First-principles data

Q: What does GGA-PBEsol give for monoclinic manganese palladium platinum telluride Mn2PdPtTe8 (C2/m)?
A: The mean bond length at the Pd site for 6-fold coordination is 2.690 Å and the mean bond length at the Pt site for 6-fold coordination is 2.683 Å.